RhGeTe₄ [C2/m, no. 12]; r2SCAN+rVV10; average atomic basin volume of rhodium from Bader analysis 17.9 Å^3; average atomic basin volume of germanium from Bader analysis 17.8 Å^3; average atomic basin volume of tellurium from Bader analysis 29.4 Å^3
NiRh₆Ga [C2/m, no. 12]; DFT (r2SCAN); average atomic basin volume of nickel from Bader analysis 10.4 Å^3; average atomic basin volume of rhodium from Bader analysis 14.4 Å^3; average atomic basin volume of gallium from Bader analysis 10.7 Å^3
TbPo [Fm3̄m, no. 225]; r2SCAN+rVV10; average atomic basin volume of terbium from Bader analysis 20.1 Å^3; average atomic basin volume of polonium from Bader analysis 42.4 Å^3
Sr2GaBi5 [I4mm]; r2SCAN+rVV10; average atomic basin volume of strontium from Bader analysis 20.1 Å^3; average atomic basin volume of gallium from Bader analysis 27.9 Å^3; average atomic basin volume of bismuth from Bader analysis 35.9 Å^3